Relaxed structures from a DFT study of an ordered monolayer of the aminosilane C15H33NSi (O-H* + R-SiMe2(NMe2) → O-SiMe2R* + HNMe2, R = undec-10-enyl) on hydroxylated α-Al2O3(0001), with 15.3 bridging OH per nm²

They can include metastable forms, forms that only their symmetry keeps from distorting, and reference structures, such as a clean host or a free molecule. Many lattices were held, and may come from another functional. Learned potentials proposed many of the starting structures, and made any amorphous part.

A slab (28 Al, 26 C, 64 H, 48 O and 2 Si atoms), relaxed in rev-vdW-DF2 with the first 20 atoms held:
168
Lattice="8.9827 -3.1117 0 -1.7965 9.3351 0 0 0 42" pbc="T T F"
Al 4.492 -1.556 1
Al 0.001 0 1
Al 3.594 3.112 1
Al -0.897 4.668 1
O 7.409 -2.522 1.137
O 2.917 -0.966 1.137
O 5.79 -0.487 1.137
O 8.362 -0.103 1.137
O 1.299 1.069 1.137
O 3.871 1.453 1.137
O 6.511 2.146 1.137
O 2.019 3.702 1.137
O 4.892 4.181 1.137
O 7.464 4.565 1.137
O 0.401 5.737 1.137
O 2.972 6.121 1.137
Al 5.39 1.038 2.002
Al 0.899 2.593 2.002
Al 4.492 5.705 2.002
Al 0.001 7.261 2.002
Al 7.188 -1.036 2.298
Al 2.694 0.518 2.3
Al 6.291 3.633 2.303
Al 1.795 5.186 2.3
O 4.276 0.07 3.286
O 6.795 0.557 3.297
O -0.223 1.626 3.303
O 2.296 2.117 3.296
O 5.113 2.493 3.295
O 0.616 4.047 3.303
O 3.376 4.731 3.301
O 5.893 5.226 3.303
O -1.113 6.292 3.316
O 1.394 6.774 3.292
O 4.213 7.155 3.291
O -0.29 8.71 3.303
Al -0.001 0.006 4.195
Al 3.599 3.11 4.171
Al -0.898 4.663 4.195
Al 2.694 7.777 4.16
Al 5.396 1.042 4.633
Al 0.899 2.595 4.639
Al 4.49 5.707 4.638
Al -0.009 7.257 4.652
O 3.109 -1.062 5.464
O 5.612 -0.594 5.477
O 1.102 0.961 5.489
O 3.867 1.688 5.477
O 6.706 2.026 5.5
O -0.601 3.232 5.528
O 2.186 3.604 5.526
O 4.72 4.085 5.517
O 7.437 4.782 5.543
O 0.225 5.612 5.536
O 2.968 6.349 5.478
O 5.794 6.689 5.527
Al 7.191 -1.04 6.422
Al 2.692 0.527 6.395
Al 6.294 3.6 6.456
Al 1.808 5.208 6.453
Al 4.477 -1.51 6.737
Al 3.573 3.145 6.758
Al -0.89 4.667 6.815
Al 7.149 6.22 6.823
O 6.012 -2.029 7.59
O 1.565 -0.463 7.558
O 6.885 0.44 7.617
O 2.421 2.014 7.621
O 5.111 2.658 7.598
O 3.192 4.697 7.642
H 3.912 5.374 7.633
O 1.527 6.706 7.58
H -0.569 6.867 7.639
O 8.573 -1.551 7.683
O 4.08 0.008 7.665
H 4.85 0.626 7.687
H 0.376 2.158 7.685
O 7.667 3.11 7.657
O 0.56 4.269 7.918
O 6.103 5.158 7.931
H 6.141 -1.805 8.526
H 1.781 -0.267 8.482
H 7.188 0.141 8.492
H 2.778 1.716 8.476
H 5.309 2.824 8.533
H 1.751 6.506 8.502
H 3.065 3.66 9.592
Si 0.676 4.302 9.596
Si 6.098 5.162 9.604
H 0.005 6.677 9.632
H 0.602 0.701 10
H 6.698 2.74 9.991
H 3.699 5.866 9.959
H -0.448 8.427 9.957
H 7.231 0.711 10.055
H 8.246 -0.736 10.211
C 2.21 3.416 10.23
H 6.6 -2.102 10.345
H 2.06 2.325 10.25
H 4.943 2.974 10.331
C 0.657 6.07 10.268
C 5.943 3.437 10.384
C 4.675 6.137 10.385
H 1.637 6.574 10.362
C -1.299 8.997 10.363
C 8.186 0.337 10.47
H 2.443 3.731 11.259
H 0.213 6.072 11.275
H 6.141 3.564 11.464
H 4.647 5.874 11.459
H 2.8 -0.788 11.747
H 2.413 0.927 11.728
C -1.103 8.968 11.892
C 8.008 0.482 12.006
C 2.153 -0.027 12.224
H 7.68 1.515 12.232
H 7.147 -0.154 12.285
H -1.34 7.968 12.3
H 0.008 0.343 12.392
H 0.866 2.498 12.444
H 1.414 5 12.47
C 0.214 3.246 12.928
H 4.231 1.311 13.163
H 4.628 -0.389 13.427
C 1.046 4.459 13.354
C 2.536 0.093 13.698
H 2.929 3.447 13.701
H 3.274 5.969 13.691
C 4.021 0.448 13.828
H -0.17 2.757 13.844
H 0.385 5.173 13.883
H 1.92 0.876 14.179
C 2.251 4.143 14.237
H 0.525 8.481 14.233
H 6.115 2.02 14.469
C 3.015 5.414 14.615
H 4.992 4.55 14.833
H 7.029 -2.27 14.945
H 6.598 0.366 14.857
C 4.512 0.798 15.233
C 5.985 1.213 15.219
H 1.926 3.612 15.152
H 2.341 6.079 15.191
C 4.288 5.171 15.424
H 3.901 1.626 15.641
H -0.867 6.002 15.658
C 4.974 6.471 15.844
H 4.37 -0.063 15.915
H -0.406 4.332 16.046
H 7.001 5.711 16.095
H 4.042 4.581 16.329
C -0.962 5.212 16.426
H 4.254 7.084 16.423
H 1.614 1.121 16.518
C 6.544 1.696 16.558
C 6.237 6.248 16.688
H 5.954 2.555 16.927
H 0.415 7.543 17.005
C 0.884 1.714 17.075
C 8.606 -1.812 17.229
H 6.445 0.898 17.318
H 1.237 2.652 17.511
H 5.974 5.584 17.535
C -0.323 5.68 17.696
H 7.907 -1.186 17.802
C 0.324 6.84 17.84
H -0.399 5 18.556
H 0.782 7.137 18.785

A slab (28 Al, 26 C, 64 H, 48 O and 2 Si atoms), relaxed in rev-vdW-DF2 with the first 20 atoms held:
168
Lattice="-8.9827 3.1117 0 -2.6948 -7.7793 0 0 0 42" pbc="T T F"
Al -3.592 -3.111 1
Al -8.084 -1.556 1
Al 0.001 0 1
Al -4.49 1.556 1
O -4.269 -7.189 1.137
O -8.76 -5.633 1.137
O -5.887 -5.154 1.137
O -3.316 -4.77 1.137
O -10.379 -3.598 1.137
O -7.807 -3.214 1.137
O -5.167 -2.522 1.137
O -2.294 -2.043 1.137
O -9.658 -0.966 1.137
O -6.785 -0.487 1.137
O -4.214 -0.102 1.137
O -8.705 1.453 1.137
Al -1.796 -5.186 2.002
Al -6.287 -3.63 2.002
Al -2.694 -0.518 2.002
Al -7.185 1.038 2.002
Al -4.491 -5.705 2.299
Al -8.982 -4.148 2.304
Al -5.392 -1.038 2.298
Al -9.877 0.519 2.301
O -2.916 -6.155 3.292
O -7.398 -4.607 3.307
O -4.893 -4.115 3.293
O -2.071 -3.729 3.295
O -9.379 -2.544 3.303
O -6.571 -2.176 3.296
O -3.812 -1.485 3.295
O -1.294 -0.997 3.299
O -8.303 0.064 3.304
O -5.787 0.544 3.303
O -2.981 0.931 3.304
O -7.469 2.484 3.296
Al -2.694 -7.775 4.179
Al -3.593 -3.11 4.159
Al -8.076 -1.555 4.199
Al -4.497 1.542 4.19
Al -6.296 -3.643 4.641
Al -10.766 -2.065 4.639
Al -2.695 -0.515 4.636
Al -7.194 1.039 4.643
O -6.035 -5.294 5.531
O -3.312 -4.531 5.466
O -10.554 -3.716 5.458
O -7.813 -2.983 5.487
O -5 -2.628 5.482
O -2.496 -2.134 5.5
O -7.011 -0.581 5.534
O -4.203 0.107 5.542
O -1.398 0.476 5.517
O -8.713 1.648 5.518
O -5.854 2.019 5.483
O -9.482 -1.051 5.556
Al -4.423 -5.697 6.407
Al -8.954 -4.162 6.408
Al -5.446 -1.042 6.423
Al -0.936 -2.566 6.481
Al -3.643 -3.077 6.732
Al -7.146 -6.222 6.806
Al -11.607 -4.674 6.774
Al -8.154 -1.524 6.837
O -3.071 -6.228 7.596
O -10.076 -5.097 7.608
O -7.559 -4.66 7.619
O -4.751 -4.243 7.62
O -2.132 -3.536 7.616
O -9.306 -2.701 7.618
O -6.593 -2.032 7.608
O -5.691 0.479 7.629
H -2.297 -5.617 7.667
H -6.8 -4.032 7.65
O -4.107 -1.588 7.674
O -1.084 -1.089 7.692
H -7.136 1.734 7.685
H -3.509 -0.818 7.761
H -1.882 -0.523 7.758
O -8.558 -0.063 7.902
O -3.004 1.04 7.925
H -4.371 -4.492 8.48
H -2.036 -3.214 8.527
H -9.099 -3.125 8.469
H -6.364 -1.931 8.545
H -5.481 0.211 8.541
Si -5.636 -6.556 9.62
Si -8.584 0.091 9.576
H -3.922 -1.076 9.825
H -8.306 -2.379 9.95
H -1.892 -1.951 9.896
H -6.499 1.494 9.944
H -3.352 -7.533 9.983
H -7.39 -4.806 10.013
H -5.78 -4.053 10.043
H -7.94 2.49 10.047
H -3.288 -5.769 10.064
C -3.898 -6.647 10.328
C -6.343 -4.965 10.302
C -1.317 -2.772 10.347
C -7.544 1.495 10.283
H -1.937 -3.687 10.393
H -6.836 -1.526 10.408
C -3.972 -0.157 10.432
H -5.039 0.147 10.429
C -7.943 -1.471 10.462
H -3.982 -6.683 11.43
H -6.297 -5.079 11.399
H -1.131 -2.48 11.393
H -7.543 1.366 11.382
H -4.47 -2.467 11.496
H -8.608 -3.72 11.811
H -2.516 -0.731 11.939
C -3.599 -0.528 11.879
C -8.342 -1.604 11.953
H -9.42 -1.402 12.085
H -6.979 -3.236 12.264
C -4.356 -1.778 12.356
C -8.043 -3.016 12.453
H -7.807 -0.85 12.564
H -3.79 0.318 12.566
H -5.382 -1.504 12.668
H -4.633 -4.383 12.929
H -2.617 -2.769 13.147
H -8.968 -5.381 13.497
C -3.651 -2.541 13.477
H -7.224 -5.183 13.666
C -4.344 -3.85 13.856
C -8.348 -3.359 13.912
H -4.599 -6.536 14.128
H -2.547 -5.006 14.126
C -8.193 -4.873 14.106
H -9.373 -3.045 14.185
H -5.288 -3.633 14.394
H -3.552 -1.898 14.369
H -7.662 -2.812 14.587
C -3.471 -4.783 14.695
H -11.387 -4.234 15.02
H -9.574 -0.044 15.022
H -6.301 0.426 14.954
H -4.536 0.547 14.992
C -4.169 -6.096 15.05
H -1.757 -1.036 15.088
C -8.259 -5.411 15.534
C -5.455 0.842 15.537
H -3.143 -4.271 15.62
C -3.248 -7.129 15.701
H -5.027 -5.889 15.719
H -9.207 -5.106 16.016
C -1.288 -0.662 16.014
C -9.132 0.211 15.991
H -7.443 -4.971 16.141
H -6.258 -1.684 16.236
H -4.486 -1.641 16.249
H -8.481 -0.538 16.448
H -2.805 -6.713 16.626
C -9.392 1.379 16.587
H -2.111 -0.442 16.724
C -5.381 -1.343 16.823
C -5.439 0.191 16.919
H -6.337 0.496 17.487
H -4.569 0.554 17.497
H -8.934 1.597 17.561
H -3.501 -3.026 17.964
C -5.368 -2.035 18.15
C -4.382 -2.828 18.583
H -6.233 -1.853 18.801
H -4.413 -3.301 19.566

A slab (35 Al, 26 C, 67 H, 60 O and 2 Si atoms), relaxed in rev-vdW-DF2 with the first 25 atoms held:
190
Lattice="-9.881 7.7793 0 -2.6948 -7.7793 0 0 0 42" pbc="T T F"
Al -2.694 -7.779 1
Al -3.592 -3.111 1
Al -8.084 -1.556 1
Al -4.49 1.556 1
Al -8.982 3.112 1
O -5.887 -5.154 1.137
O -3.316 -4.77 1.137
O -7.807 -3.214 1.137
O -5.167 -2.522 1.137
O -2.294 -2.043 1.137
O -9.658 -0.966 1.137
O -6.786 -0.487 1.137
O -4.214 -0.102 1.137
O -1.574 0.59 1.137
O -11.277 1.069 1.137
O -8.705 1.453 1.137
O -6.065 2.146 1.137
O -10.557 3.702 1.137
O -7.684 4.181 1.137
O -9.604 6.121 1.137
Al -1.796 -5.186 2.002
Al -6.287 -3.63 2.002
Al -2.694 -0.518 2.002
Al -7.185 1.038 2.002
Al -8.084 5.705 2.002
Al -4.491 -5.705 2.303
Al -0.9 -2.592 2.299
Al -5.387 -1.035 2.302
Al -9.882 0.517 2.3
Al -6.285 3.631 2.298
O -2.906 -6.162 3.304
O -4.888 -4.112 3.294
O -2.079 -3.739 3.292
O -6.565 -2.174 3.296
O -3.814 -1.485 3.302
O -1.295 -1.004 3.294
O -11.061 -0.618 3.304
O -8.302 0.067 3.307
O -5.788 0.559 3.303
O -2.982 0.93 3.306
O -10.28 2.107 3.299
O -7.467 2.488 3.296
O -4.713 3.181 3.3
O -9.2 4.739 3.293
O -6.683 5.234 3.295
Al -3.59 -3.114 4.183
Al -8.074 -1.556 4.176
Al -0.009 -0.007 4.187
Al -4.494 1.561 4.193
Al -8.982 3.114 4.161
Al -6.281 -3.628 4.639
Al -2.71 -0.519 4.648
Al -7.189 1.039 4.646
Al -11.676 2.586 4.637
Al -8.077 5.715 4.633
O -3.313 -4.564 5.495
O -7.808 -2.975 5.482
O -4.975 -2.647 5.508
O -2.481 -2.16 5.482
O -9.489 -1.058 5.528
O -6.954 -0.578 5.527
O -4.242 0.117 5.539
O -1.382 0.469 5.488
O -11.461 0.954 5.547
O -8.718 1.679 5.504
O -5.883 2.03 5.521
O -3.384 2.516 5.493
O -10.369 3.6 5.484
O -7.853 4.074 5.473
O -9.585 6.348 5.514
Al -4.495 -5.712 6.41
Al -0.899 -2.581 6.415
Al -6.268 3.641 6.415
Al -5.367 -1.065 6.475
Al -9.894 0.53 6.47
Al -8.977 3.154 6.729
Al -3.577 -3.123 6.789
Al -8.096 -1.513 6.763
Al -0.02 -0.013 6.804
Al -4.522 1.562 6.813
O -6.559 -2.008 7.608
O -1.205 -1.118 7.602
O -2.939 1.092 7.57
O -10.196 2.096 7.636
O -7.456 2.649 7.594
O -9.363 4.679 7.637
O -6.56 5.134 7.613
H -8.577 5.272 7.643
O -3.142 -6.248 7.679
H -2.297 -5.758 7.684
O -4.736 -4.228 7.671
H -6.807 -4.034 7.681
O -2.025 -3.481 7.673
O -3.991 -1.584 7.67
H -3.231 -0.954 7.689
O -8.505 0.029 7.667
H -7.771 0.691 7.659
O -4.889 3.135 7.662
H -1.562 -4.31 7.902
O -11.109 -0.358 7.873
O -5.579 0.49 7.901
H -4.348 -4.528 8.514
H -6.372 -1.815 8.54
H -1.036 -1.514 8.474
H -2.742 1.244 8.506
H -9.904 1.831 8.529
H -7.307 2.89 8.523
H -6.259 4.866 8.498
Si -11.061 -0.415 9.555
H -0.94 0.165 9.621
Si -5.54 0.554 9.573
H -8.131 4.841 9.832
H -8.895 0.817 9.915
H -5.841 3.018 9.918
H -5.312 -2.697 10.01
H -7.386 -1.152 9.983
H -3.157 -0.211 9.965
H -2.1 -2.087 10.079
H -10.376 4.961 10.106
H -9.294 -2.072 10.216
H -3.327 1.564 10.248
H -7.415 2.191 10.24
C -3.819 0.579 10.346
C -9.908 0.865 10.337
H -10.282 1.905 10.331
C -6.319 2.112 10.322
C -7.699 5.748 10.277
C -0.175 -0.053 10.379
C -6.438 -0.867 10.477
C -1.261 -2.35 10.752
H -2.719 -6.862 10.892
C -5.621 -2.104 10.892
H -2.29 -4.189 11.184
H -7.247 -3.454 11.397
H -4.674 -1.772 11.357
C -0.715 -1.075 11.395
H -6.775 -0.365 11.409
H -3.936 0.411 11.431
H -9.825 0.587 11.401
H -6.107 2.088 11.406
H -7.942 5.738 11.354
H -5.01 -4.677 11.614
C -1.769 -3.392 11.751
C -6.36 -3.007 11.886
H -1.534 -0.611 11.974
H -9.697 3.48 11.977
H -9.821 6.448 12.14
H -2.539 -2.936 12.403
C -5.467 -4.11 12.451
H -11.587 1.848 12.539
C -10.566 3.735 12.618
H -6.751 -2.389 12.718
H -4.353 2.249 12.859
H -4.619 -3.648 12.991
H -2.067 1.115 12.983
H -10.936 -0.209 13.294
H -9.102 1.571 13.278
C -11.072 2.463 13.3
C -3.484 2.69 13.384
H -10.189 4.447 13.377
H -7.451 5.151 13.684
H -8.517 -0.706 13.903
C -2.56 1.57 13.863
H -1.961 -5.055 14.047
C -9.982 1.607 13.95
H -4.087 0.047 14.064
H -1.908 -1.157 14.24
C -10.46 0.176 14.216
H -6.596 -4.545 14.252
H -4.436 -5.777 14.469
C -9.347 -0.8 14.632
C -3.265 0.481 14.67
C -7.131 5.558 14.654
H -9.63 2.076 14.888
H -11.257 0.173 14.983
C -2.326 -0.639 15.123
H -3.885 -2.107 15.531
H -8.939 -0.52 15.62
H -3.75 0.935 15.555
H -1.462 -0.198 15.656
H -7.606 3.763 15.681
C -7.224 4.784 15.738
C -3.01 -1.662 16.04
H -3.329 -4.426 16.129
C -2.366 -4.054 16.491
C -2.086 -2.749 16.503
H -6.918 5.147 16.724
H -1.109 -2.417 16.879
H -3.404 -1.121 16.923
H -11.534 2.98 16.852

A slab (35 Al, 26 C, 67 H, 60 O and 2 Si atoms), relaxed in rev-vdW-DF2 with the first 25 atoms held:
190
Lattice="-9.881 7.7793 0 -2.6948 -7.7793 0 0 0 42" pbc="T T F"
Al -2.694 -7.779 1
Al -3.592 -3.111 1
Al -8.084 -1.556 1
Al -4.49 1.556 1
Al -8.982 3.112 1
O -5.887 -5.154 1.137
O -3.316 -4.77 1.137
O -7.807 -3.214 1.137
O -5.167 -2.522 1.137
O -2.294 -2.043 1.137
O -9.658 -0.966 1.137
O -6.786 -0.487 1.137
O -4.214 -0.102 1.137
O -1.574 0.59 1.137
O -11.277 1.069 1.137
O -8.705 1.453 1.137
O -6.065 2.146 1.137
O -10.557 3.702 1.137
O -7.684 4.181 1.137
O -9.604 6.121 1.137
Al -1.796 -5.186 2.002
Al -6.287 -3.63 2.002
Al -2.694 -0.518 2.002
Al -7.185 1.038 2.002
Al -8.084 5.705 2.002
Al -4.491 -5.705 2.3
Al -0.899 -2.593 2.3
Al -5.388 -1.037 2.304
Al -9.88 0.52 2.296
Al -6.287 3.63 2.299
O -2.91 -6.152 3.298
O -4.889 -4.118 3.302
O -2.079 -3.732 3.303
O -6.572 -2.181 3.3
O -3.805 -1.49 3.309
O -1.297 -1.001 3.295
O -11.061 -0.623 3.29
O -8.302 0.069 3.289
O -5.787 0.563 3.306
O -2.976 0.937 3.299
O -10.276 2.118 3.296
O -7.462 2.487 3.302
O -4.71 3.174 3.305
O -9.206 4.733 3.297
O -6.685 5.222 3.291
Al -3.593 -3.118 4.192
Al -8.091 -1.551 4.171
Al -12.574 0 4.169
Al -4.483 1.554 4.191
Al -8.981 3.113 4.176
Al -1.795 -5.185 4.643
Al -6.291 -3.631 4.64
Al -2.69 -0.521 4.646
Al -7.186 1.042 4.637
Al -8.091 5.706 4.635
O -3.302 -4.536 5.526
O -7.82 -3.029 5.51
O -4.966 -2.639 5.487
O -2.452 -2.157 5.538
O -9.466 -1.084 5.487
O -6.978 -0.595 5.484
O -4.223 0.134 5.496
O -1.385 0.491 5.48
O -11.445 0.961 5.491
O -8.712 1.662 5.494
O -3.397 2.533 5.533
O -10.394 3.586 5.535
O -7.881 4.067 5.475
O -9.605 6.35 5.494
O -5.88 2.044 5.557
Al -4.489 -5.693 6.425
Al -5.389 -1.047 6.396
Al -9.861 0.498 6.43
Al -6.324 3.637 6.452
Al -10.756 5.197 6.48
Al -2.703 -7.748 6.747
Al -3.563 -3.076 6.81
Al -8.083 -1.588 6.762
Al -4.506 1.584 6.811
Al -9.006 3.112 6.763
O -3.112 -6.214 7.629
O -4.778 -4.17 7.646
O -6.52 -1.984 7.6
O -4.003 -1.502 7.617
H -3.235 -0.883 7.635
O -11.043 -0.454 7.615
O -2.946 1.077 7.586
O -9.366 4.669 7.626
O -6.579 5.111 7.598
H -8.596 5.285 7.63
H -2.341 -5.606 7.681
H -6.258 -2.932 7.673
O -1.141 -1.077 7.655
O -8.501 -0.083 7.707
O -5.727 0.45 7.663
O -10.117 1.982 7.686
O -7.475 2.744 7.652
H -7.617 0.331 7.798
H -7.087 1.866 7.812
O -2.09 -3.496 7.869
O -4.938 3.006 7.91
H -4.531 -4.431 8.549
H -0.793 -1.303 8.536
H -10.89 -0.17 8.531
H -5.437 -0.005 8.478
H -2.73 1.207 8.522
H -9.685 1.708 8.516
H -6.481 4.96 8.55
Si -2.007 -3.537 9.552
H -7.047 -2.408 9.594
Si -5.057 2.99 9.587
H -8.993 6.077 9.67
H -3.419 -5.675 9.901
H -4.216 -2.41 10.036
H -9.49 3.754 10.035
H -2.895 -1.239 10.097
H -3.771 0.879 10.143
H -6.822 1.204 10.084
H -11.58 1.829 10.101
H -7.513 2.848 10.133
H -5.354 -5.487 10.188
C -2.499 -5.214 10.277
C -7.62 -3.034 10.298
C -3.168 -2.277 10.345
H -8.627 -2.567 10.356
C -3.689 1.954 10.384
C -6.616 2.253 10.356
C -10.224 4.476 10.431
C -9.571 5.853 10.582
H -0.458 -1.13 10.683
H -9.912 -0.376 11.012
H -5.858 -1.153 11.161
H -2.593 -5.077 11.369
H -3.105 -2.394 11.443
H -6.454 2.277 11.45
H -10.488 4.114 11.448
H -3.824 2.027 11.475
H -6.063 -3.547 11.747
C -6.967 -2.912 11.689
H -11.378 0.331 11.711
H -7.891 5.14 11.763
C -8.634 5.961 11.792
H -7.415 -0.8 11.911
C -10.625 -0.464 11.86
C -6.539 -1.472 11.975
H -8.499 1.255 12.352
H -7.646 -3.276 12.484
H -4.385 0.124 12.573
H -9.225 5.805 12.715
H -9.993 1.958 12.973
C -9.888 -0.19 13.17
H -5.867 0.882 13.161
C -9.225 1.188 13.184
C -5.828 -1.275 13.314
H -5.072 -2.073 13.447
H -9.133 -0.977 13.356
C -5.134 0.083 13.386
H -7.141 3.009 13.718
H -2.889 1.624 13.829
H -10.61 -0.256 14.008
H -6.549 -1.39 14.146
H -8.702 3.666 14.215
H -4.335 2.53 14.293
C -8.528 1.532 14.5
C -7.921 2.936 14.5
C -3.656 1.718 14.623
C -4.439 0.407 14.708
H -7.742 0.784 14.714
H -4.035 -4.579 15.001
H -3.755 -0.417 14.985
H -5.459 -3.568 15.301
H -9.258 1.454 15.33
H -5.188 0.47 15.522
H -7.604 5.513 15.547
C -4.831 -4.363 15.741
C -2.975 2.142 15.923
C -7.325 3.347 15.854
C -6.861 4.771 15.87
H -6.494 2.673 16.129
C -8.342 -2.588 16.236
H -8.078 -1.528 16.23
H -2.331 1.323 16.294
H -7.572 -3.288 16.573
H -8.109 3.214 16.627
H -3.737 2.312 16.706
C -4.213 -3.867 17.012
H -5.077 -1.931 17.053
H -3.556 -4.572 17.537
C -4.424 -2.659 17.543
H -3.956 -2.352 18.479

A slab (35 Al, 26 C, 67 H, 60 O and 2 Si atoms), relaxed in rev-vdW-DF2 with the first 25 atoms held:
190
Lattice="-9.881 7.7793 0 -2.6948 -7.7793 0 0 0 42" pbc="T T F"
Al -2.694 -7.779 1
Al -3.592 -3.111 1
Al -8.084 -1.556 1
Al -4.49 1.556 1
Al -8.982 3.112 1
O -5.887 -5.154 1.137
O -3.316 -4.77 1.137
O -7.807 -3.214 1.137
O -5.167 -2.522 1.137
O -2.294 -2.043 1.137
O -9.658 -0.966 1.137
O -6.786 -0.487 1.137
O -4.214 -0.102 1.137
O -1.574 0.59 1.137
O -11.277 1.069 1.137
O -8.705 1.453 1.137
O -6.065 2.146 1.137
O -10.557 3.702 1.137
O -7.684 4.181 1.137
O -9.604 6.121 1.137
Al -1.796 -5.186 2.002
Al -6.287 -3.63 2.002
Al -2.694 -0.518 2.002
Al -7.185 1.038 2.002
Al -8.084 5.705 2.002
Al -4.49 -5.705 2.303
Al -0.898 -2.592 2.299
Al -5.388 -1.035 2.301
Al -9.882 0.518 2.301
Al -6.286 3.631 2.298
O -2.908 -6.161 3.305
O -4.888 -4.11 3.294
O -2.079 -3.736 3.29
O -6.566 -2.174 3.297
O -3.813 -1.485 3.304
O -1.295 -1.003 3.297
O -11.061 -0.621 3.303
O -8.301 0.065 3.303
O -5.786 0.559 3.302
O -2.981 0.931 3.306
O -10.28 2.107 3.297
O -7.465 2.49 3.294
O -4.712 3.181 3.299
O -9.2 4.738 3.294
O -6.684 5.231 3.297
Al -3.588 -3.114 4.176
Al -8.078 -1.556 4.175
Al -0.004 -0.008 4.19
Al -4.494 1.562 4.19
Al -8.981 3.112 4.166
Al -6.285 -3.626 4.637
Al -2.705 -0.518 4.647
Al -7.188 1.04 4.643
Al -11.676 2.583 4.641
Al -8.082 5.712 4.638
O -3.316 -4.549 5.491
O -7.812 -2.98 5.484
O -4.98 -2.634 5.505
O -2.48 -2.155 5.493
O -9.489 -1.064 5.529
O -6.956 -0.58 5.523
O -4.237 0.119 5.54
O -1.381 0.471 5.493
O -11.455 0.945 5.534
O -8.712 1.675 5.492
O -5.881 2.029 5.518
O -3.382 2.519 5.492
O -10.371 3.599 5.48
O -7.864 4.076 5.484
O -9.588 6.344 5.525
Al -4.49 -5.706 6.407
Al -0.9 -2.6 6.416
Al -6.278 3.637 6.416
Al -5.378 -1.048 6.475
Al -9.882 0.529 6.472
Al -8.997 3.138 6.743
Al -2.704 -7.763 6.805
Al -3.612 -3.1 6.773
Al -8.097 -1.526 6.761
Al -4.517 1.568 6.805
O -2.065 -3.59 7.62
O -6.555 -2.016 7.601
O -1.188 -1.126 7.628
O -2.935 1.089 7.572
O -10.153 2.034 7.607
O -7.454 2.648 7.588
O -6.562 5.128 7.624
O -3.118 -6.199 7.653
H -2.349 -5.578 7.666
O -4.759 -4.217 7.667
H -6.807 -4.037 7.679
O -3.999 -1.574 7.684
H -3.245 -0.937 7.696
O -8.492 0.003 7.671
H -7.771 0.678 7.66
O -4.889 3.132 7.665
O -9.395 4.661 7.667
H -8.615 5.265 7.67
O -11.116 -0.375 7.882
O -5.578 0.487 7.885
H -4.357 -4.546 8.492
H -1.893 -3.356 8.547
H -6.375 -1.822 8.534
H -0.866 -1.435 8.492
H -2.741 1.264 8.504
H -9.908 1.81 8.52
H -7.311 2.888 8.517
H -6.243 4.85 8.5
Si -11.072 -0.386 9.559
H -0.996 0.119 9.585
Si -5.55 0.544 9.555
H -8.228 4.86 9.845
H -5.851 3.003 9.919
H -7.395 -1.163 9.953
H -3.175 -0.227 9.987
H -8.857 0.707 9.96
H -5.35 -2.738 10.053
H -9.38 -2.092 10.25
H -3.338 1.551 10.245
H -7.434 2.175 10.197
C -0.189 0.085 10.329
C -3.838 0.571 10.35
H -10.164 1.901 10.315
C -6.341 2.095 10.303
C -7.785 5.755 10.302
C -9.87 0.837 10.359
C -6.452 -0.875 10.456
H -2.753 -6.63 10.611
H -2.039 -2.057 10.578
H -10.288 5.061 10.805
C -5.664 -2.116 10.914
C -1.191 -2.108 11.292
H -7.361 -3.374 11.382
H -4.725 -1.794 11.403
H -6.803 -0.36 11.374
H -3.977 0.419 11.435
H -9.836 0.586 11.434
H -6.155 2.056 11.39
H -8.036 5.751 11.378
C -0.652 -0.7 11.563
H -1.932 -4.772 11.746
H -5.251 -4.753 11.784
C -6.474 -2.961 11.9
H -1.44 -0.126 12.088
H -9.709 6.982 12.293
H -10.214 3.285 12.449
C -5.699 -4.101 12.561
C -1.642 -2.796 12.592
C -11.294 3.475 12.607
H -6.874 -2.296 12.692
H -2.707 -2.571 12.79
H -4.779 2.503 12.906
H -11.363 0.847 13.05
H -4.851 -3.686 13.138
H -2.756 1.014 13.292
H -1.079 -2.358 13.439
C -3.895 2.841 13.48
H -2.97 -4.984 13.946
C -1.865 -4.987 13.9
C -11.23 1.357 14.02
C -3.215 1.621 14.096
H -5.016 0.433 14.244
H -10.138 1.376 14.207
H -8.602 6.439 14.229
H -6.991 -4.292 14.286
H -5.074 -5.837 14.744
H -3.085 -1.109 14.706
H -1.525 -4.397 14.772
H -3.123 -7.322 14.852
C -4.18 0.75 14.9
C -11.929 0.531 15.099
C -11.349 -0.887 15.239
C -3.522 -0.487 15.509
H -10.311 -0.836 15.615
H -5.359 -1.638 15.7
H -4.639 1.356 15.704
H -10.522 5.864 15.813
H -11.871 1.046 16.076
C -9.479 6.011 16.126
H -5.191 -4.015 16.151
H -2.679 -0.177 16.155
C -4.501 -1.338 16.331
C -4.3 -3.808 16.752
C -3.864 -2.558 16.925
H -4.912 -0.705 17.143
H -3.796 -4.665 17.203
C -9.055 5.422 17.248
H -2.97 -2.381 17.538
H -8.027 5.546 17.601
H -9.714 4.796 17.853
